## the reaction CH2C(CH2)NCHCHN* → CH2C(CH2)N* + CHCHN* on Al-terminated NiAl(100)
optB88-vdW//rev-vdW-DF2 results
remark: the same calculation in rev-vdW-DF2 missed its lab check
activation barrier from the adsorbed reactant: 1.15 eV

## the reaction Ni(acac)2* → Ni(CH3C(O)CHC(CH2)O)(acac)* + H* on Al-terminated Ni2Al3(10-11), acac: acetylacetonate
RPBE//rev-vdW-DF2 results
activation barrier from the adsorbed reactant: 0.98 eV
energy of the transition state relative to the gas-phase reactant: -2.07 eV

## Al(CH$_{3}$)$_{3}$* → Al(CH$_{3}$)$_{2}$* + CH$_{3}$* on Mo(321) with 7.2 CH$_{3}$/nm² preadsorbed, surface cell area 1.11 nm²
optB88-vdW//rev-vdW-DF2 results
remark: the same calculation in rev-vdW-DF2 missed its lab check on clean surfaces' barriers; it may split as it lands; the saddle has no imaginary mode on a rigid slab; the layer rearranges into a higher form than its reference, and a lower one may exist; the search may have missed a lower arrangement of the layer
activation barrier from the adsorbed reactant: 1.01 eV

## CHC* dissociation into CH* and C* on Ir(100)
rev-vdW-DF2 results
remark: this method missed its lab check
activation barrier from the adsorbed reactant: 1.35 eV

## the reaction Al(N(CH3)2)3I* → Al(N(CH3)2)3* + I* on Al/Cu-terminated η2-CuAl(001) (axes b < c < a)
rev-vdW-DF2 results
remark: this method missed its lab check
activation barrier from the adsorbed reactant: 0.89 eV

## the reaction SiH3N(CH3)2* → N(CH3)2* + SiH3* on Si-terminated tetragonal MoSi2(112) precovered with 2.4 (CH3)3CN per nm², 1.65 nm² cell
rev-vdW-DF2 results
remark: this method missed its lab check on clean surfaces' barriers; DFT didn't follow the whole path
activation barrier from the adsorbed reactant: 1.24 eV
energy of the transition state relative to the gas-phase reactant: 0.86 eV

## the reaction Si2H6* → SiH3SiH2* + H* on Si-terminated TaSi2(10-12) precovered with 11.8 Si per nm², 1.53 nm² cell
rev-vdW-DF2 results
remark: this method missed its lab check on clean surfaces' barriers
activation barrier from the adsorbed reactant: 0.68 eV
reverse activation barrier from the separately adsorbed products: 1.87 eV
energy of the transition state relative to the gas-phase reactant: 0.21 eV

## surface reaction Al(C$_{2}$H$_{5}$)$_{2}$Cl_ads → Al(C$_{2}$H$_{5}$)$_{2}$_ads + Cl_ads on RuAl(110), Al/Ru termination
RPBE//rev-vdW-DF2 results
activation barrier from the adsorbed reactant: 0.24 eV
energy of the transition state relative to the gas-phase reactant: -0.51 eV

## the reaction CNH* → CN* + H* on Al/Cu-terminated θ-CuAl2(101)
r2SCAN+rVV10//rev-vdW-DF2 results
remark: the same calculation in rev-vdW-DF2 missed its lab check; a much lower path may exist
activation barrier from the adsorbed reactant: 1.14 eV

## Mo(NH$_{2}$)(HI)I$_{3}$* → Mo(NH$_{2}$)I$_{3}$* + HI* on the Mo/N-terminated β-Mo$_{2}$N(001) surface
r2SCAN+rVV10//rev-vdW-DF2 results
remark: the same calculation in rev-vdW-DF2 missed its lab check; the program warned about an electronic state; may include the slab's own magnetism; only an estimate, as no saddle converged; the top lies below the separated reactants or products
activation barrier from the adsorbed reactant: -0.03 eV

## reaction Ru(CH2CHCHCH2)(PhEt)* → Ru(cyclo[C(CHCH3)CHCHCHCHCH])(CH2CHCHCH2)* + H* on Ru(0001) precovered with 3.8 NH per nm², 1.59 nm² cell, PhEt: ethylbenzene
optB88-vdW//rev-vdW-DF2 results
remark: the same calculation in rev-vdW-DF2 missed its lab check on clean surfaces' barriers; a bond is so stretched that an adsorbate may be little more than its pieces
activation barrier from the adsorbed reactant: 0.45 eV

## reaction Ti(N(CH3)2)2Cl2* → Ti(N(CH3)2)2Cl* + Cl* on Si-terminated C54-TiSi2(111) precovered with 5.1 I per nm², surface cell area 1.36 nm²
optB88-vdW//rev-vdW-DF2 results
remark: the same calculation in rev-vdW-DF2 missed its lab check on clean surfaces' barriers; the barrier may be too high, as the path starts above the reactants' lowest state; the layer rearranges into a higher form than its reference, and a lower one may exist
activation barrier from the adsorbed reactant: 0.36 eV

## SiHCl$_{3}$* → SiCl$_{3}$* + H* step on IrSi(011) with Si termination, axes b < a < c, and 5.1 F per nm² preadsorbed, surface cell area 1.57 nm²
RPBE//rev-vdW-DF2 results
remark: the reactant is unbound in this method, so this means little
activation barrier from the adsorbed reactant: 0.56 eV

## CoH(PF$_{3}$)$_{4}$* → Co(PF$_{3}$)$_{4}$* + H* on Si-terminated CoSi$_{2}$(111) with 8.1 H nm⁻² preadsorbed, surface cell area 1.49 nm²
optB88-vdW//rev-vdW-DF2 results
remark: the same calculation in rev-vdW-DF2 missed its lab check on clean surfaces' barriers; the layer has a lower arrangement that the search missed
activation barrier from the adsorbed reactant: 0.28 eV
energy of the transition state relative to the gas-phase reactant: -0.76 eV
energy of the transition state less that on the clean surface, both relative to the gas: -0.89 eV

## SiCl$_{3}$F* dissociation to SiCl$_{3}$* and F* on NiSi(010) with mixed Ni/Si termination (indexed with b < a < c)
r2SCAN+rVV10//rev-vdW-DF2 results
remark: the same calculation in rev-vdW-DF2 missed its lab check; only an estimate, as no saddle converged
activation barrier from the adsorbed reactant: 0.40 eV
energy of the transition state relative to the gas-phase reactant: -0.04 eV

## reaction Rh(cod)(Cp)* → Rh(cod)* + (Cp)* on Rh(111) precovered with 1.3 (Cp) per nm², 1.57 nm² cell, cod: 1,5-cyclooctadiene
optB88-vdW//rev-vdW-DF2 results
remark: the same calculation in rev-vdW-DF2 missed its lab check on clean surfaces' barriers; the path may rise further; only an estimate, as no saddle converged
activation barrier from the adsorbed reactant: 0.57 eV

## the reaction H2* → 2 H* on Al-terminated γ-TiAl(110) precovered with 7.3 I per nm², 1.37 nm² cell
RPBE//rev-vdW-DF2 results
remark: the surface itself rearranges; the layer rearranges into a lower form than its reference; an adsorbed state may be short-lived; counts from the reactant's rearranged layer; the search may have missed a lower arrangement of the layer; may include a further rebuilding of the surface; the saddle is mainly another motion than the bond's breaking
activation barrier from the adsorbed reactant: 1.05 eV
reverse activation barrier from the separately adsorbed products: 2.50 eV

## H transfer to the surface (SiHCl$_{3}$* → SiCl$_{3}$* + H*) on the Si-terminated (112) slab of tetragonal WSi$_{2}$ with a preadsorbed O layer of 12.9 atoms nm⁻², surface cell area 1.24 nm²
RPBE//rev-vdW-DF2 results
remark: the surface itself rearranges; may include a further rebuilding of the surface; the reactant is unbound in this method, so this means little
activation barrier from the adsorbed reactant: 1.56 eV

## MoI$_{2}$_ads → MoI_ads + I_ads on silicon-terminated Mo$_{5}$Si$_{3}$(110)
RPBE//rev-vdW-DF2 results
remark: the barrier may be too low, as DFT didn't follow the whole path
activation barrier from the adsorbed reactant: 1.24 eV

## the reaction Ta(CH3O)5(NH2)* → Ta(CH3O)5(NH)* + H* on N-terminated ε-TaN(10-11)
RPBE//rev-vdW-DF2 results
activation barrier from the adsorbed reactant: 1.23 eV

## NO* → N* + O* on D0₂₃-ZrAl$_{3}$(110), Al termination
r2SCAN+rVV10//rev-vdW-DF2 results
remark: the same calculation in rev-vdW-DF2 missed its lab check
activation barrier from the adsorbed reactant: 0.21 eV

## reaction Ni(CH2CHCH2)2* → Ni(CH2CHCH2)* + CH2CHCH2* on Ni-terminated δ-Ni2Si(100) (axes b < a < c) precovered with 6.7 CH3 per nm², surface cell area 1.05 nm²
RPBE//rev-vdW-DF2 results
remark: the layer rearranges into a higher form than its reference, and a lower one may exist; DFT didn't follow the whole path; the reactant is unbound in this method, so this means little
activation barrier from the adsorbed reactant: 2.78 eV

## reaction Hf(MeCp)2N* → Hf(MeCp)2* + N* on Hf/N-terminated HfN(100)
r2SCAN+rVV10//rev-vdW-DF2 results
remark: the same calculation in rev-vdW-DF2 missed its lab check; an adsorbate's ring lies on the surface, and has nearly left its metal; the barrier may be far too high, as the path may not begin at the reactant's lowest pose
activation barrier from the adsorbed reactant: 2.86 eV

## reaction ScI* → Sc* + I* on Sc/Si-terminated ScSi(010) (axes c < a < b)
rev-vdW-DF2 results
remark: this method missed its lab check
activation barrier from the adsorbed reactant: 0.59 eV